Computed values

According to r2SCAN+U+rVV10, Cr3Si4O12 (P21, #4) has a theoretical density of 3.73 g/cm³ and an E_hull (compound itself excluded from the hull) of 56 meV per atom.
At the r2SCAN level, Y2Ti2Si3 (I213, #199) shows a theoretical density of 4.46 g/cm³, an E_hull (compound itself excluded from the hull) of 309 meV per atom, a cohesive energy of 5.05 eV per atom and a total density of states (TDOS) at EF of 0.59 per eV per atom.
According to r2SCAN+D4, SbAs (R-3m, #166) has a theoretical density of 5.77 g/cm³ and a total density of states (TDOS) at EF of 0.13 per eV per atom. Experimentally, SbAs (allemontite, R-3m) has a density of 6.2 g/cm³.
At the r2SCAN level, half-Heusler MgNiBi (F-43m, #216) shows a theoretical density of 8.10 g/cm³, an E_hull (compound itself excluded from the hull) of -32 meV per atom and a total density of states (TDOS) at EF of 0.48 per eV per atom.
At the r2SCAN level, Mo6Fe5BeB6 (P21/m, #11) shows a theoretical density of 8.31 g/cm³, an E_hull (compound itself excluded from the hull) of 57 meV per atom, a cohesive energy of 5.79 eV per atom and a total density of states (TDOS) at EF of 0.49 per eV per atom.
According to r2SCAN+U+rVV10, Y2MgSnO6 (P21/c, #14) (ISPIN = 1) has a theoretical density of 5.83 g/cm³.
According to r2SCAN, HfCuAg2 (P21/m, #11) has a theoretical density of 11.15 g/cm³, an E_hull (compound itself excluded from the hull) of 34 meV per atom, a cohesive energy of 4.06 eV per atom and a total density of states (TDOS) at EF of 0.32 per eV per atom.
According to r2SCAN+rVV10, SrAgAs (P63/mmc) has a theoretical density of 6.12 g/cm³, an E_hull (compound itself excluded from the hull) of -58 meV per atom and a cohesive energy of 3.65 eV per atom.
At the r2SCAN level, spinel Lu2MgSe4 shows a theoretical density of 6.10 g/cm³, an E_hull (compound itself excluded from the hull) of -9 meV per atom and a cohesive energy of 4.85 eV per atom.
According to r2SCAN, BaPdAl2O5 (C2, #5) has a theoretical density of 4.71 g/cm³, an E_hull (compound itself excluded from the hull) of 97 meV per atom and a cohesive energy of 5.68 eV per atom.
At the r2SCAN+rVV10 level, InSnBSe5 (C2/m) shows a theoretical density of 5.30 g/cm³, an E_hull (compound itself excluded from the hull) of 70 meV per atom and a cohesive energy of 3.61 eV per atom.
At the r2SCAN level, FeZnGaGe (P21/c, #14) shows a theoretical density of 7.16 g/cm³, a cohesive energy of 3.20 eV per atom and a total density of states (TDOS) at EF of 0.075 per eV per atom.
At the r2SCAN+U+rVV10 level, Cu4GeSi3O12 (Pmm2) shows a theoretical density of 4.43 g/cm³ and an E_hull (compound itself excluded from the hull) of 40 meV per atom.
At the r2SCAN level, CuNiO3 (R3c, #161) shows a theoretical density of 6.18 g/cm³, an E_hull (compound itself excluded from the hull) of 42 meV per atom and a cohesive energy of 4.23 eV per atom.
According to r2SCAN, MnTh2N4 (I4/mmm) has a theoretical density of 10.53 g/cm³, an E_hull (compound itself excluded from the hull) of -26 meV per atom and a cohesive energy of 6.39 eV per atom.
According to r2SCAN+U, Sr3NiO5 (C2/m, #12) has a theoretical density of 4.73 g/cm³ and an E_hull (compound itself excluded from the hull) of 239 meV per atom.